Simulation summary

Task: estimate the r2SCAN+rVV10 result for the reaction Si-O + HBr → Si-Br + H-O of one molecule with one Si-O bond in organosilicate glass (SiCOH) with two methyl groups to three Si (modelled as Si27C18O45H54) (at one 1.64 Å bond picked for a low product, with the attacked Si bonded to 3 O and 1 C, and the leaving O to 2 Si at an angle of 134° to the bond, with the molecule beside it, before it reacts) (remark: the glass is a bond-switching model).
Answer: leaving-group distance d(Si–O_lg) at the attacked Si 1.65 Å, d(Si–Br) between the attacked atom and the Br from the molecule 4.13 Å, internuclear distance r from the transferred H to the Br of the attacking molecule 1.45 Å and r(leaving O···transferred H) 1.87 Å

Task: estimate the HSE06 hybrid DFT result for copper substituting for silicon in sinoite (disilicon dinitride oxide) (remark: this method missed its lab check).
Answer: highest stable charge state 1 e and lowest thermodynamically stable charge state -3 e

Q: What does TASK on r2SCAN geometries give for InAs:C (F-43m, N_C = 5.6×10²⁰ cm⁻³, 3.12% of In sites) (periodic array of neutral dopants, at the undoped r2SCAN+rVV10 lattice, no spin-orbit coupling) (remark: not checked against measurements; its carriers are neither clearly free nor bound; the conduction band edge is ill-defined)?
A: The shift of the lowest split CBM level upon doping is -0.561 eV, the CB-edge spectral weight in the lowest split level is 61 %, the conduction band edge shift ΔE$_{c}$ on doping (second-lowest split level) is 0.640 eV and the spectral weight of the second-lowest CBM-derived level is 32 %.

Q: What does rev-vdW-DF2//r2SCAN+rVV10 give for the reaction Mo(NMe2)4 → C8H23MoN4* + H* (by C-H scission; Mo(NMe2)4 = tetrakis(dimethylamido)molybdenum) at a full inhibitor layer of acetylacetone (enol) (bound by Hacac → C5H7O2* + ½ H2; 2.7 per nm²), less one molecule per cell, on clean tungsten (110) surface (1.48 nm² cell) (remark: not checked against measurements)?
A: The reaction energy to the adsorbed products, relative to the separated reactants is -1.38 eV.

Q: What does PBE0-D3(BJ) give for the gas-phase reaction PH2(NH2) → PH2 + NH2?
A: The initial-state P-N bond length for the ligand that is lost is 1.703 Å, the sum of Wiberg-Mayer bond orders to the leaving ligand is 0.98, the k$_{rel}$ (relaxed force constant) of the bond undergoing dissociation is 339 N/m, the total Bader charge of the departing ligand in the reactant complex is -0.69 e and the bond snapping energy (electronic, unrelaxed fragments) is 337 kJ mol⁻¹.

Q: What does PBE0-D3(BJ)//ωB97M-V give for the gas-phase reaction WBr5 + H2 → WHBr4 + HBr (remark: not checked against measurements; spin-orbit coupling is treated only roughly)?
A: The one-step enthalpic barrier at 298 K, measured from the isolated reactants is 77.1 kJ mol⁻¹.

Q: What does GGA-PBEsol give for rhombohedral lithium metaniobate (R3c) (LiNbO3-type structure, in compression along [0001], other stresses relaxed) (remark: past the first instability in r2SCAN)?
A: The compressive true stress σ$_{true}$ at 18% compressive strain is 36.1 GPa, the compressive true stress σ$_{true}$ at 20% compressive strain is 39.8 GPa, the compressive true stress σ$_{true}$ at 22% compressive strain is 43.1 GPa, the compressive true stress σ$_{true}$ at 24% compressive strain is 46.1 GPa, the compressive true stress σ$_{true}$ at 26% compressive strain is 49.1 GPa and the compressive true stress σ$_{true}$ at 28% compressive strain is 51.6 GPa.

Q: What does r2SCAN on r2SCAN+rVV10 geometries give for an S atom (in OS; bonded to O, and to Si of the surface) of reacted SOCl2 (split into OS (on Si) and 2 × Cl (on Si)) on clean Si(100)-p(2×2) with buckled dimers (coverage 0.85 per nm²) (remark: other products may be lower; less sure, as electrons probably drifted into a level that the hole pulls down)?
A: The Bader atomic charge q(S) in the core-hole final state, hole charge counted is 0.03 e and the adsorbate Bader electron gain in the core-hole state (overstates charge transfer) is 0.54.

Task: estimate the r2SCAN meta-GGA result for a single interstitial Ba atom in a-Al$_{2}$O$_{3}$ (charge +2, mean over cells' lowest sites) (remark: this method missed its lab check; a learned potential made the glass).
Answer: first-neighbour distance of the Ba atom 2.56 Å

Task: estimate the harmonic transition-state theory on rev-vdW-DF2 result for the elementary step MoOCl$_{4}$* → MoCl$_{4}$* + O* on Si-covered Mo(110) with 10.7 preadsorbed Si atoms per nm² (1.12 nm² cell) (remark: this method missed its lab check on clean surfaces' barriers; the surface itself rearranges; an adsorbed state may be short-lived; it may split as it lands; a ligand has nearly left the adsorbed molecule; may be too fast, as any rise to the separated fragments isn't counted).
Answer: log10(k$_{f}$/s⁻¹) at 200 °C 6.8, log10(k$_{f}$/s⁻¹) at 300 °C 7.7 and log10(k$_{f}$/s⁻¹) at 400 °C 8.4

Q: What does optB86b-vdW on r2SCAN geometries give for molybdenum diffusing by the vacancy mechanism in cubic nickel monoaluminide (Pm$\bar{3}$m) (on Al's site, paired with a vacancy of Al) (remark: not checked against measurements)?
A: The solute–vacancy binding enthalpy at 0 K (positive when the pair is bound) is 0.32 eV.

Q: What does r2SCAN+rVV10 give for the reaction OH* + EtSH → SEt* + H2O (surface group's replacement) on hydroxylated monoclinic ZrO$_{2}$($\bar{1}$11) surface with a bridging OH density of 4.5 nm⁻² (1.33 nm² cell) (remark: not checked against measurements; the product isn't quite the equation's)?
A: The reaction energy from separated reactants to separated products is -0.20 eV, the ΔE$_{rxn}$ from the separated reactants to the adsorbed products, prior to desorption is -1.29 eV and the desorption energy of the gaseous product is 1.09 eV.